DFT results

Crystal; Space group; Case; Functional; Remark; ω_max(Γ) [cm⁻¹]
rhombohedral Al3CoTi2; R-3m, no. 166; external pressure of 8 GPa; DFT (PBEsol); without LO-TO splitting; 588
Hf2Zr2CN; Cmmm; -; PET-OMAD-S (machine-learned potential); without LO-TO splitting; 628
orthorhombic Pd2Re; Cmcm, no. 63; -; r2SCAN meta-GGA; without LO-TO splitting; 243
monoclinic Sn3ScLu2O6; C2/m, no. 12; -; MACE-MPA-0 (machine-learned potential); without LO-TO splitting; 454
CsClF6; R-3; +1.6% biaxial strain in the (0001) plane, other dimensions held; r2SCAN meta-GGA; without LO-TO splitting; 580
rhombohedral Be2Cd3Se2Te3; R3m, no. 160; -; PET-OMAD-S (machine-learned potential); without LO-TO splitting; 489
triclinic OsSi4Sb4; P1, no. 1; -; PET-OMAD-S (machine-learned potential); without LO-TO splitting; 408
chalcopyrite CuBSe2; -; uniaxial strain ε = -3% along [110]; r2SCAN meta-GGA; without LO-TO splitting; 594